Computed values

We ran r2SCAN meta-GGA on ZnAg<sub>5</sub>CuNi (Pmmm) and found that its density is 9.883 g/cm^3, its mean nearest-neighbour (NN) spacing is 2.745 Å, its cell length a is 3.806 Å, its lattice constant b is 5.651 Å, its cell length c is 5.680 Å and its mean separation ⟨d⟩ between copper and its 12 closest neighbors is 2.763 Å.